{"formula": "amorphous Si3N4 film surface with NH2 and NH site densities of 4.3 and 4.3 nm⁻², respectively", "case": "reaction N-[C2H6ClSi]* + Ru(EtCp)2 → N-Ru(EtCp)* + [C2H6ClSi]EtCp (Ru(EtCp)2 = bis(ethylcyclopentadienyl)ruthenium) at a full inhibitor layer of dichlorodimethylsilane (bound by SiMe2Cl2 + H* → SiC2H6Cl* + HCl; 2.6 per nm²), less one molecule per cell,, in-plane cell area 1.16 nm²", "xc": "HSE06-D3(BJ)//r2SCAN+rVV10", "remark": "not checked against measurements; from a constrained structure, not a true saddle; its edge-sharing tetrahedra may be unusually reactive; one patch of a glass that a learned potential made; the slab has a lower form", "transition-state energy (relative to the separated reactants) [eV]": 5.24, "activation barrier (from the adsorbed state) [eV]": 6.25}
{"formula": "non-crystalline HfO2 with 6.7 surface OH groups per square nanometer", "case": "reaction O-H* + HfCp(NMe2)3 → O-Hf(C5H5)(NMe2)2* + HNMe2 (HfCp(NMe2)3 = (cyclopentadienyl)tris(dimethylamido)hafnium) at a full inhibitor layer of ethanethiol (bound by EtSH + OH* → C2H5S* + H2O; 3.3 per nm²), in-plane cell area 1.19 nm²", "xc": "rev-vdW-DF2//r2SCAN+rVV10", "remark": "not checked against measurements; a surface atom is drawn up, over an unknown barrier; an unconfirmed saddle; one patch of a glass that a learned potential made", "transition-state energy (relative to the separated reactants) [eV]": 0.10, "activation barrier (from the adsorbed state) [eV]": 0.88, "shift of the transition-state energy by the inhibitor (inhibited less uninhibited surface, each at its best site) [eV]": 1.51}
{"formula": "amorphous SiBCN with 8% H (modelled as Si28B24N54C8H10)", "case": "reaction B-C + H2 → B-H + H-C of one molecule with one B-C bond, at one 1.55 Å bond picked as typical, with the attacked B bonded to 2 N and 1 C, and the leaving C to 2 B and 2 Si at angles of 99°, 111° and 118° to the bond", "xc": "rev-vdW-DF2 on r2SCAN+rVV10 geometries", "remark": "barely checked against measurements; the glass is a bond-switching model; other bonds change too; this glass's gap and easiest reactions may be those of defects; probably about 0.2 eV too low, to judge by coupled cluster on molecules", "transition-state energy (relative to the free gas and the empty glass) [eV]": 2.06, "activation barrier (from the molecule's lowest state beside the bond) [eV]": 2.15}
{"formula": "pristine Ru(0001)", "case": "reaction Hf(OtBu)4 → Hf(OtBu)3* + OtBu* (Hf(OtBu)4 = tetrakis(tert-butoxo)hafnium) at a full inhibitor layer of acetic acid (bound by AcOH → C2H3O2* + ½ H2; 7.6 per nm²), less one molecule per cell,, in-plane cell area 1.57 nm²", "xc": "rev-vdW-DF2//r2SCAN+rVV10", "remark": "not checked against measurements; from a constrained structure, not a true saddle", "transition-state energy (relative to the separated reactants) [eV]": 3.39, "activation barrier (from the adsorbed state) [eV]": 4.00, "shift of the transition-state energy by the inhibitor (inhibited less uninhibited surface, each at its best site) [eV]": 5.05}
{"formula": "non-crystalline Al2O3 with 7.2 surface OH groups per square nanometer", "case": "reaction O-[C3H9Si]* + WCl5 → O-WCl4* + [C3H9Si]Cl at a full inhibitor layer of (dimethylamino)trimethylsilane (bound by SiMe3(NMe2) + H* → SiC3H9* + C2H7N; 2.7 per nm²), in-plane cell area 1.11 nm²", "xc": "r2SCAN+rVV10", "remark": "not checked against measurements; one patch of a glass that a learned potential made; the slab has a lower form", "transition-state energy (relative to the separated reactants) [eV]": 0.60, "activation barrier (from the adsorbed state) [eV]": 1.28, "reaction energy (from the separated reactants to the adsorbed products) [eV]": -1.02, "reaction energy (from the separated reactants to the separated products) [eV]": -0.74}
{"formula": "bare Co(0001)", "case": "reaction [C2H5O]* + Hf(NMe2)4 → NMe2* + [C2H5O]Hf(NMe2)3 (Hf(NMe2)4 = tetrakis(dimethylamido)hafnium) at a full inhibitor layer of ethanol (bound by EtOH → C2H5O* + ½ H2; 5.4 per nm²), less one molecule per cell,, 1.47 nm² cell", "xc": "optB88-vdW//r2SCAN+rVV10", "remark": "not checked against measurements; an unconfirmed saddle; the reference layer relaxed to a lower form", "transition-state energy (relative to the separated reactants) [eV]": 0.80, "activation barrier (from the adsorbed state) [eV]": 1.63}
{"formula": "hybrid organosilica glass (SiCOH) with CH2 substituted for one in four bridging oxygens (simulation cell Si32C16O48H32)", "case": "reaction Si-O + HBr → Si-Br + H-O of one molecule with one Si-O bond, for one representative 1.6 Å Si–O bond, attacked Si coordinated by 4 O, leaving O by 2 Si, Si–O–Si angle 158°", "xc": "r2SCAN+rVV10", "remark": "barely checked against measurements; the glass is a bond-switching model; probably about 0.2 eV too low, to judge by coupled cluster on molecules; the attacked bond doesn't fully break", "transition-state energy (relative to the free gas and the empty glass) [eV]": 1.63, "activation barrier (from the molecule's lowest state beside the bond) [eV]": 2.02}
{"formula": "amorphous phase of SiO2", "case": "reaction Si-O + CH3OH → Si-OCH3 + H-O of one molecule with one Si-O bond, for one representative 1.62 Å Si–O bond, attacked Si coordinated by 4 O, leaving O by 2 Si, Si–O–Si angle 142°", "xc": "r2SCAN on r2SCAN+rVV10 geometries", "remark": "barely checked against measurements; a learned potential made the glass; probably about 0.2 eV too low, to judge by coupled cluster on molecules", "transition-state energy (relative to the free gas and the empty glass) [eV]": 1.66, "activation barrier (from the molecule's lowest state beside the bond) [eV]": 1.86}